Calculations on the gas-phase dissociative electron attachment e⁻ + WCl(OH) → W(OH)⁻ + Cl with CCSD(T)//ωB97X-D3(BJ) (remark: not checked against measurements; a ground state's spin is unsure) yield a thermochemical threshold at 0 K of 3.85 eV.
Calculations on polar orthorhombic (Pca21) ZrO2 with Fe on 18.8% of the cation sites and compensating vacancies on 4.69% of the O sites (stress-free, one quasi-random Zr26Fe6O61 cell) with r²SCAN (remark: not checked against measurements) yield a BH of 146 GPa and a shear modulus (Voigt–Reuss–Hill average) of 72 GPa.
Calculations on the gas-phase dissociative electron attachment e⁻ + Se(OMe)2 → Se(OMe)⁻ + OCH3 with CCSD(T)//ωB97X-D3(BJ) (remark: not checked against measurements) yield a thermochemical threshold at 0 K of 0.65 eV.
With RPBE ΔSCF on r²SCAN+rVV10 geometries, we obtain for a surface Ti atom (bonded to 5 N, and to N of the adsorbate; 0.2 Å above the adsorbate-free surface's top heavy atom) beside intact adsorbed NO on bare, unpassivated (100) TiN (coverage 0.86 × 10¹⁴ cm⁻²) (remark: its lab check passed, but had no case like this) a Ti 2p3/2 relative binding energy (substrate line set to zero) of -0.15 eV.
With r²SCAN, we obtain for wurtzite Al0.75Sc0.25N with Y on 16.7% of the cation sites ((0001) film at +1% biaxial strain, one quasi-random Al28Sc12Y8N48 cell, uniform polarization reversal through the layered hexagonal structure) (remark: the same calculation in r2SCAN+rVV10 missed its lab check; real films switch at far lower fields) an Ec,int from the path's maximum slope, forward direction of 19.3 MV/cm and an intrinsic Ec from the steepest slope of the path (backward) of 20.0 MV/cm.
Calculations on a short-circuited SrRuO3/PbTiO3/SrRuO3 (001) capacitor with a tetragonal P4mm film and RuO2-terminated electrodes (17 cation planes thick, ending in PbO, at -2% biaxial strain, cubic perovskite SrRuO3 strained to fit the film, abrupt single-domain model, at the interface that the polarization points away from) with r²SCAN+rVV10 (remark: not checked against measurements) yield an area-normalised count of contacts from film oxygen to electrode ruthenium of 6.9 per nm², a shortest O(film)–Ru(electrode) distance of 1.92 Å and a mean separation of film O and electrode Ru atoms in contact across the interface of 1.92 Å.
Calculations on the etch step (*N)2(*NH)SiCl + HF(g) → (*N)2(*NH)SiF + HCl(g) (HF replacing Cl) on β-Si3N4(0001) with 6.0 Cl and 6.0 NH per nm² (1.50 nm² cell) with HSE06-D3(BJ)//r²SCAN+rVV10 (remark: r2SCAN+rVV10 missed its lab check on barriers) yield an intrinsic activation barrier (referenced to the adsorbed reactants) of 1.80 eV, an E(TS) − E(separated reactants) of 1.63 eV and an Ea,rev (from adsorbed products) of 2.33 eV.
With r²SCAN+rVV10, we obtain for a pseudomorphic Co film on the bare cubic TaN(100) surface (remark: this method missed its lab check on wetting; includes a change of the substrate itself; a soft, vacancy-free slab, unlike the real crystal; the slab's layers can slide, which moves energies by 0.2 eV; the reference is hcp Co, though this method puts fcc lower) a film growth energy per atom for monolayer 3, referenced to the relaxed bulk metal of 0.17 eV.